{"compound": "hydroxylated α-cristobalite SiO2(101) (single silanols, 4.9 OH/nm²)", "system": "band of the bend of CH bonded to two C (the 5th highest in wavenumber of 7 such; one mode per cell) at the reacting site after the step O-H* + SiPh(OMe)3 → O-SiPh(OMe)2* + MeOH, cell area 1.6 nm²", "method": "r2SCAN+rVV10", "remark": "such values missed their lab check in r2SCAN+rVV10; the product may have lower forms", "harmonic wavenumber [1/cm]": 940, "harmonic vibrational frequency upon H-to-D isotopic substitution [1/cm]": 770}
{"compound": "am-InGaZnO4", "system": "In atom (neighbours O at 2.12, 2.13, 2.16, 2.21, 2.33 and 2.52 Å; nearest metal Zn at 3.05 Å), undefected host, quenched structure no. 6", "method": "r2SCAN ΔSCF", "remark": "not checked against measurements; a learned potential made the glass", "ΔE_B(In 3d) with respect to the pristine-film In average [eV]": 0.33}
{"compound": "wurtzite AlN doped with 33.3% Lu on the cation sites", "system": "(0001)-oriented film at +2% biaxial strain, single Al32Lu16N48 special quasirandom structure", "method": "r2SCAN+rVV10", "mean Al charge state from Bader partitioning, positive for electron loss [e]": 2.48, "mean Lu charge state from Bader partitioning, positive for electron loss [e]": 1.94, "mean N charge state from Bader partitioning, positive for electron loss [e]": -2.30}
{"compound": "wurtzite GaN", "space_group": "P63mc", "system": "O on N's site next to interstitial F, charge +1, spin 1/2, about C1 symmetry, nucleus: Ga with 4 N at 1.95 to 1.96 Å, 2.7 Å from the atom with the most spin", "method": "PBEsol on HSE06 geometries", "remark": "this charge is never the stable one; the isotropic part lacks core polarization", "isotropic hf interaction constant a of ⁶⁹Ga [MHz]": -12.9, "dipolar hyperfine coupling T(⁶⁹Ga) (A∥ = A_iso + 2T) [MHz]": 0.83}
{"compound": "tungsten silicide", "space_group": "I4/mmm, #139", "system": "titanium diffusion via vacancies, at a W lattice site with a paired W vacancy, rich limits bounded by the pure elements or by spontaneously forming vacancies, no competing compounds included", "method": "RPBE on r2SCAN geometries", "remark": "the same calculation in r2SCAN missed its lab check; may not be converged with the cell's size; an upper bound; diffusion in real samples may be far faster", "E_a for diffusion, equilibrium c_v, W-rich [eV]": 9.18, "E_a for diffusion, equilibrium c_v, Si-rich [eV]": 8.27}
{"compound": "gas-phase insertion reaction of SiH2 with Ti(CH3)Cl3 giving Ti(SiH2CH3)Cl3", "method": "ωB97M-V//ωB97X-D3(BJ)", "Eckart tunneling correction factor for the highest transition state at 100 °C": 1, "Eckart tunneling correction factor for the highest transition state at 200 °C": 1, "Eckart tunneling correction factor for the highest transition state at 300 °C": 1, "Eckart tunneling correction factor for the highest transition state at 400 °C": 1}
{"compound": "the reaction CHNH2* → CNH2* + H* on Mo(321)", "method": "harmonic transition-state theory on optB88-vdW//rev-vdW-DF2", "remark": "the same calculation in rev-vdW-DF2 missed its lab check on barriers", "log10 of the forward rate coefficient in s⁻¹ at 200 °C": 9.2, "log10 of the forward rate coefficient in s⁻¹ at 300 °C": 9.9, "log10 of the forward rate coefficient in s⁻¹ at 400 °C": 10.4, "log10 of the reverse rate constant in s⁻¹ at 300 °C, per site at unit coverages": 3.0}
{"compound": "Ru(PF3) adsorbed on Al-terminated RuAl(100)", "method": "rev-vdW-DF2", "sum of net atomic Bader charges over the adsorbate [e]": -1.96, "work function change upon adsorption at one adsorbate per 1.07 nm² [eV]": 1.45, "highest-frequency harmonic mode of the adsorbate [1/cm]": 797}
{"compound": "transition state of the gas-phase reaction Ru(C2H5)Cp(CO)2 + cyclo[CH2SiH2CH2SiH2] → Ru(CH2SiH2CH2SiH2CH2CH3)Cp(CO)2", "system": "singlet path, step 1 of 2; second reactant: a molecular model of a carbosilane ring of two Si; surface modeled: a low-k organosilicate", "method": "ωB97X-D3(BJ)", "modulus of the imaginary frequency ω‡ [1/cm]": 104, "internuclear distance R(Ru–Si) of the additional bond between the two reactant fragments [angstrom]": 2.72, "Mayer bond order for the additional inter-reactant Ru-Si bond": 0.30, "net charge of the first reactant fragment from Hirshfeld population analysis [e]": -0.03}
{"compound": "bare TiN(100)", "system": "tricarbonyl(trimethylenemethane)ruthenium adsorbed on a full inhibitor layer of 3-hexyne (bound by hexyne → C6H9* + ½ H2; 2.8 per nm²), 1.78 nm² cell", "method": "optB88-vdW//r2SCAN+rVV10", "remark": "not checked against measurements; its electronic state is in doubt", "molecular ΔE_ads (negative for binding) [eV]": -0.66}
{"compound": "amorphous phase of In-Ga-Zn-O with 3:2:1 cation stoichiometry", "system": "O atom (neighbours Ga at 1.83 Å (which has 4 O), Zn at 2.06 Å (4 O), In at 2.14 Å (5 O), Zn at 2.16 Å (5 O); 2.58 Å from the defect) at an O vacancy (charge +2; the missing O was bonded to 2 In and 1 Ga; nearest metals In at 2.2 Å, Ga at 2.3 Å, In at 2.6 Å, In at 3.0 Å and Ga at 3.4 Å)", "method": "LAK ΔSCF on r2SCAN geometries", "remark": "not checked against measurements; a learned potential made the glass; without the cell's charged background, about 0.2 eV higher per unit of positive charge", "ΔE_B(O 1s) with respect to the pristine-film O average [eV]": 0.61}
{"compound": "gaseous GaBr2(CO)", "system": "name: dibromo(carbonyl)gallium", "method": "ωB97M-V//ωB97X-D3(BJ)", "remark": "not checked against measurements", "AIE [eV]": 7.32}
{"compound": "beta-trisilicon tetranitride", "space_group": "P63/m, #176", "system": "nitrogen vacancy, N site in a shell of 3 Si, mean radius 1.73 Å, charge states +1 and 0 with net moments of 0 μB and 1 μB respectively", "method": "HSE06", "remark": "the carrier changes its orbital on the way; such barriers missed their lab check, and real ones can be far lower", "nonradiative electron capture barrier in the Marcus approximation, charge state +1 before capture [eV]": 0.77, "classical activation energy for hole capture at charge 0, from the CC diagram [eV]": 1.30, "E_b (Marcus), hole capture, q = 0 [eV]": 0.72}
{"compound": "4H-SiC", "space_group": "P63mc", "system": "Fe on Si's site, 4H polytype, charge +2, spin 1, on the hexagonal site of Si, about C3v symmetry, nucleus: Si with 4 C at 1.87 to 1.92 Å, 3.11 Å from the atom with the most spin, mean of 9 alike", "method": "HSE06", "remark": "may be spin-contaminated; the isotropic part lacks core polarization", "eigenvalue of A(²⁹Si) closest to zero [MHz]": -12.3, "median-magnitude eigenvalue of A(²⁹Si) [MHz]": -12.9, "²⁹Si HF tensor principal value A_ii (largest in magnitude) [MHz]": -16.2}
{"compound": "gas-phase reaction PH2I → PH + HI", "method": "transition-state theory on ωB97M-V//PBE0-D3(BJ)", "remark": "not checked against measurements; spin-contaminated; the products need a change of spin", "base-10 logarithm of the high-pressure limiting rate constant (in s⁻¹) at 200 °C": -15.9, "base-10 logarithm of the high-pressure limiting rate constant (in s⁻¹) at 300 °C": -10.5, "base-10 logarithm of the high-pressure limiting rate constant (in s⁻¹) at 400 °C": -6.6}
{"compound": "ZrSi2", "space_group": "Cmcm", "system": "off-center H on Si's site, the 4c Si site whose nearest neighbor is Si at 2.60 Å", "method": "RPBE + defect scattering theory", "remark": "not checked against measurements", "average residual resistivity per at.% over crystal directions, dilute limit [μΩ cm per at.%]": 25.3}
{"compound": "V_O near the a-HfO2/1L-WSe2 interface", "system": "5.0 Å from interface 2 in a-HfO2, coordinated by 3 Hf", "method": "HSE06+D3(BJ)", "remark": "one site in one model; one charge is only metastable; the defect moves or rebonds away from this site; a lower structure may be missing; this method missed its lab check; includes rebonding", "vertical level above valence band of monolayer WSe2 (charge +1 to +2) [eV]": 0.44, "ΔQ between the relaxed geometries of charge states +2 and +1 [amu^½ Å]": 13.1}
{"compound": "Cu on Ta's site in amorphous Ta40W35Si25", "system": "mean over sites", "method": "RPBE on r2SCAN geometries", "remark": "not checked against measurements; a learned potential made the glass; only 1 site gave a value; sites were chosen for an easy hop of the host's atom", "binding energy of the solute–V_Ta pair at neighbouring sites (positive = bound) [eV]": 0.04, "E_m into a neighbouring V_Ta [eV]": 0.38, "vacancy-hop activation energy relative to Ta self-diffusion (migration barrier difference minus binding energy) [eV]": -0.08}
{"compound": "amorphous TiO2 film surface with an areal OH density of 4.1/nm²", "system": "tetrakis(dimethylamido)hafnium adsorbed on a full inhibitor layer of aniline (bound by aniline + OH* → C6H6N* + H2O; 2.7 per nm²), less one molecule per cell,, 1.46 nm² supercell", "method": "rev-vdW-DF2//r2SCAN+rVV10", "remark": "not checked against measurements; one patch of a glass that a learned potential made", "molecular ΔE_ads (negative for binding) [eV]": -1.94}
{"compound": "dihafnium silicide", "space_group": "I4/mcm, #140", "method": "PBEsol + Boltzmann transport", "remark": "the same calculation in r2SCAN missed its lab check", "a-axis phonon-limited resistivity at 673 K [uOhm cm]": 75.1, "ρ_ph along the c axis at 673 K [uOhm cm]": 28.2, "phonon-limited electrical resistivity at 673 K, averaged over directions [uOhm cm]": 48.3}
{"compound": "gaseous AlF2⁺", "system": "singlet, cation of: aluminium difluoride", "method": "ωB97X-D3(BJ)", "energy of zero-point vibrations [eV]": 0.143}
{"compound": "elemental ruthenium", "space_group": "P63/mmc, #194", "system": "carbon in an interstitial position, in 1 bar CH4 + 1 bar H2, provided no compound precipitates", "method": "r²SCAN", "remark": "this method missed its lab check on heats of solution", "log10 of the carbon solubility (atoms per host atom) at 100 °C": -29.8, "log10 of the carbon solubility (atoms per host atom) at 400 °C": -14.2, "log10 of the carbon solubility (atoms per host atom) at 800 °C": -6.8}
{"compound": "CF3C(O)O(a) → CF3CO(a) + O(a) on the Ir(211) facet", "method": "optB88-vdW//rev-vdW-DF2", "remark": "the same calculation in rev-vdW-DF2 missed its lab check", "energy barrier for the surface reaction from the adsorbed initial state [eV]": 1.20}
{"compound": "gaseous MoBr2", "system": "name: molybdenum dibromide", "method": "B2GP-PLYP-D3(BJ)//ωB97X-D3(BJ)", "remark": "not checked against measurements", "first vertical ionization energy [eV]": 8.45, "AIE [eV]": 8.31, "vertical electron affinity [eV]": 1.89, "electron affinity E(optimized neutral) − E(optimized anion) [eV]": 2.56, "VDE (anion) [eV]": 2.82}